Calculated properties

Within HISS, missing O atom with F added, near the boundary of amorphous SiO2 on amorphous InGaZnO4 (0.1 Å into the amorphous SiO2 from interface 2) (remark: one site in one model; a nearby site is lower; a lower state of another sort isn't counted; not checked against measurements) is found to have a passivation reaction energy (negative if exothermic) exchanging atoms with F2 molecules (Fermi level at mid-gap of amorphous InGaZnO4) of -4.98 eV and a passivation reaction energy (negative if exothermic) from HF, releasing 1/2 H2 (Fermi level at mid-gap of amorphous InGaZnO4) of -1.94 eV.
Within HISS, an O vacancy with added F near the Al2O3/Ga-terminated GaAs(001) interface (0.1 Å into the amorphous Al2O3 from interface 1, the upper cation-terminated (001) face of GaAs against Al2O3) (remark: one site in one model; includes a wider rearrangement of the stack; a lower structure may be missing; not checked against measurements) is found to have a passivation reaction energy (negative if exothermic) exchanging atoms with F2 molecules (Fermi level at mid-gap of GaAs) of -3.89 eV and a passivation reaction energy (negative if exothermic) from HF, releasing 1/2 H2 (Fermi level at mid-gap of GaAs) of -0.85 eV.
an O vacancy with added 2 F near the interface of monoclinic HfO2(001) on amorphous SiO2 (2.0 Å into the amorphous SiO2 from interface 1) was studied in DFT-r2SCAN (remark: one site in one model; not checked against measurements), where its passivation reaction energy (negative if exothermic) exchanging atoms with F2 molecules (Fermi level at mid-gap of monoclinic HfO2) equals -8.39 eV and its passivation reaction energy (negative if exothermic) from 2 HF, releasing H2 (Fermi level at mid-gap of monoclinic HfO2) equals -2.76 eV.
Within DFT-HSE06, an O vacancy with added F near the interface of HfO2 on Si(001) (6.5 Å into the amorphous HfO2 from interface 1, the upper (001) face of Si against HfO2) (remark: one site in one model; a lower structure may be missing; not checked against measurements) is found to have a passivation reaction energy (negative if exothermic) exchanging atoms with F2 molecules (Fermi level at mid-gap of Si) of -5.52 eV and a passivation reaction energy (negative if exothermic) from HF, releasing 1/2 H2 (Fermi level at mid-gap of Si) of -2.61 eV.
Within HISS, a •N≡Si2Ga dangling bond with an added F, near the interface of Si3N4 on polar-face Al0.25Ga0.75N (1.1 Å into the amorphous Si3N4 from interface 1, the metal face, (0001), of Al0.25Ga0.75N against Si3N4) (remark: one site in one model; the site was built around H, so may be tight; a lower structure may be missing; the passivant doesn't stay bonded at the defect; the defect moves or rebonds away from this site; not checked against measurements) is found to have a passivation reaction energy (negative if exothermic) exchanging atoms with F2 molecules (Fermi level at mid-gap of Al0.25Ga0.75N) of -0.54 eV and a passivation reaction energy (negative if exothermic) from HF, releasing 1/2 H2 (Fermi level at mid-gap of Al0.25Ga0.75N) of 2.50 eV.
Within HISS, missing O atom with F added, near the boundary of amorphous La2O3 on amorphous SiO2 (0.5 Å into the amorphous La2O3 from interface 1) (remark: one site in one model; not checked against measurements) is found to have a passivation reaction energy (negative if exothermic) exchanging atoms with F2 molecules (Fermi level at mid-gap of amorphous La2O3) of -6.27 eV and a passivation reaction energy (negative if exothermic) from HF, releasing 1/2 H2 (Fermi level at mid-gap of amorphous La2O3) of -3.23 eV.
Within HISS, an O dangling bond (backed by one Si) with added F near the interface of SiO2 on Si(001) (model 2) (3.8 Å into the amorphous SiO2 from interface 2) (remark: one site in one model; its depth differs with its charge; the site was built around H, so may be tight; a lower structure may be missing; the passivant doesn't stay bonded at the defect; the defect moves or rebonds away from this site; not checked against measurements) is found to have a passivation reaction energy (negative if exothermic) exchanging atoms with F2 molecules (Fermi level at mid-gap of Si) of -2.06 eV and a passivation reaction energy (negative if exothermic) from HF, releasing 1/2 H2 (Fermi level at mid-gap of Si) of 0.98 eV.
missing O atom with F added, near the boundary of amorphous Al2O3 on amorphous SiO2 (2.6 Å into the amorphous Al2O3 from interface 1) was studied in DFT-r2SCAN (remark: one site in one model; not checked against measurements), where its passivation reaction energy (negative if exothermic) exchanging atoms with F2 molecules (Fermi level at mid-gap of amorphous Al2O3) equals -5.99 eV and its passivation reaction energy (negative if exothermic) from HF, releasing 1/2 H2 (Fermi level at mid-gap of amorphous Al2O3) equals -3.17 eV.
Within DFT-HSE06, an O vacancy with added 2 F near the interface of SiO2 on Si0.75Ge0.25(001) strained to Si (0.3 Å into the Si0.75Ge0.25 from interface 1) (remark: one site in one model; includes a wider rearrangement of the stack; not checked against measurements) is found to have a passivation reaction energy (negative if exothermic) exchanging atoms with F2 molecules (Fermi level at mid-gap of Si0.75Ge0.25) of -8.16 eV and a passivation reaction energy (negative if exothermic) from 2 HF, releasing H2 (Fermi level at mid-gap of Si0.75Ge0.25) of -2.35 eV.